Simulation summary

At the PET-OMAD-S+D3(BJ) (machine-learned potential) level, the (110) surface plane of ordered CdS0.5Se0.5 [I-42d] (film thickness 6.3 Å) shows a surface formation energy of 0.6 J/m^2.